Crystal & Space group & Case & Method & Remark & Result \\
\hline
a-InGaZnO$_4$ & - & O atom (neighbours Ga at 1.90 Å (which has 4 O), In at 2.18 Å (5 O), In at 2.23 Å (6 O), In at 2.56 Å (6 O)), defect-free quenched configuration #5, spectral broadening 1 eV, measured ZnO peak used as the energy calibration standard & r²SCAN with half a core hole & not checked against measurements; a learned potential made the glass & σ$_{peak}$ (O K-edge absorption, 1st of 2 peaks) 1.20 Mb; O K-edge XANES peak height (absolute cross section, 2nd of 2 peaks) 0.95 Mb \\
(100) face of bare copper & - & ordered monolayer of the sulfonic acid C18H38O3S (R-SO3H → RSO3* + ½ H2, R = octadecyl), packing density 5.26 molecules/nm², 2 per supercell & r²SCAN+rVV10 on rev-vdW-DF2 geometries & not checked against measurements & energy of reaction per attached molecule starting from the unfunctionalised substrate and the gas (negative if downhill) -3.13 eV; substrate workfunction (WF) before SAM deposition 4.66 eV \\
amorphous SiO$_2$ with 4.1×10¹⁴ OH/cm² & - & MoOCl4 adsorbed on a full inhibitor layer of (dimethylamino)trimethylsilane (bound by SiMe3(NMe2) + H* → SiC3H9* + C2H7N; 2.8 per nm²), less one molecule per cell,, A = 1.45 nm², P = 10 Pa & transition-state theory on HSE06-D3(BJ)//r²SCAN+rVV10 & not checked against measurements; one patch of a glass that a learned potential made; the slab has a lower form; with estimated vibrations & log10 of the equilibrium fractional coverage by the intact molecule at 400 °C, ignoring reactions -7.9 \\
zinc substituted for silicon at the (112)[1-10] symmetrical tilt grain boundary in C11b-structured MoSi$_2$ & - & solute replacing Si at 1.1 Å from the GB plane, coverage of 1 atom per 0.82 nm² & r2SCAN & not checked against measurements & segregation energy from substitutional solution in the MoSi$_2$ bulk (negative when the solute is bound) -0.26 eV \\
alpha-Al2O3 & R-3c & Ge on Al's site, charge -2, spin 1/2, about C3 symmetry, nucleus: Al with 6 O at 1.78 to 2.00 Å, 4.04 Å from the atom with the most spin, mean of 3 alike & r²SCAN on HSE06 geometries & this charge is never the stable one; the isotropic part lacks core polarization & ²⁷Al Fermi contact coupling A$_{iso}$ 2.84 MHz; b(²⁷Al) = (A$_∥$ − A$_{iso}$)/2 0.37 MHz \\
tungsten disilicide & I4/mmm & C11b structure, uniaxial [001] tension superimposed on a constant hydrostatic tensile stress of 2 GPa, other stress components relaxed, stress and strain relative to the hydrostatic state & r2SCAN & past the first instability in r2SCAN & W-Si bond length (most elongated bond of this type) under a tensile strain of 10% 2.918 angstrom; W-Si bond length (most elongated bond of this type) under a tensile strain of 12.5% 3.001 angstrom; W-Si bond length (most elongated bond of this type) under a tensile strain of 15% 3.091 angstrom; W-Si bond length (most elongated bond of this type) under a tensile strain of 16.2% 3.136 angstrom; W-Si bond length (most elongated bond of this type) under a tensile strain of 17.5% 3.185 angstrom; W-Si bond length (most elongated bond of this type) under a tensile strain of 20% 3.281 angstrom \\
alpha-As2Te3 & C2/m & Sn on Te's site, on the 4i site with 3 As neighbours at a mean 2.80 Å & r²SCAN+rVV10 & - & Bader charge of the Sn atom in charge state 0 0.59 e; Bader charge of the Sn atom in charge state -1 0.58 e; Bader charge of the Sn atom in charge state -2 0.47 e \\
zinc-blende Si$_{0.5}$Ge$_{0.5}$ & - & diffusion of interstitial phosphorus, an ordered alloy, path: the lowest for long-range travel, charge -1 & r2SCAN & not checked against measurements & diffusion energy barrier 0.66 eV \\
ZrF$_4$ + SiH$_2$Cl$_2$ → ZrClF$_3$ + SiH$_2$ClF (gas-phase ligand exchange) & - & - & ωB97X-D3(BJ) & - & r(Zr–F) of the reacting bond in the first reactant 1.90 angstrom; Mayer bond order (MBO) of the reactive Zr–F bond in the first reactant 0.92; Zr partial charge in the first reactant (Hirshfeld scheme) 1.06 e; reacting Si-Cl bond distance in reactant 2 2.04 angstrom; MBO of the reacting Si–Cl bond in reactant 2 1.18; q$_{Hirshfeld}$(Si) in reactant 2 0.35 e \\
dissociative electron capture by gaseous NbBr$_3$ to give NbBr$_2$ + Br⁻ & - & - & PBE0-D3(BJ)//ωB97X-D3(BJ) & not checked against measurements & reaction threshold energy from thermochemistry at 0 K 0.41 eV \\
rearrangement of adsorbed Ta(NH)Cl to adsorbed Ta(HCl)N on the N-terminated (10-11) surface of ε-TaN & - & - & harmonic transition-state theory on r²SCAN+rVV10//rev-vdW-DF2 & the same calculation in rev-vdW-DF2 missed its lab check on barriers; only an estimate, as no saddle converged & log10 k$_f$(200 °C) in s⁻¹ -15.8; log10 k$_f$(300 °C) in s⁻¹ -10.7; log10 k$_f$(400 °C) in s⁻¹ -7.1; log10 k$_b$(300 °C) in s⁻¹, backward reaction 10.4 \\
c-silicon & - & complex of gold on a lattice site and carbon on a lattice site, net spin moment: 1 μB for charge 0, 2 μB for charge -1 & HSE06 & the spin is unsure; from an extrapolated curve; such barriers missed their lab check, and real ones can be far lower & classical hole capture barrier at charge -1 from the configuration coordinate diagram 0.63 eV \\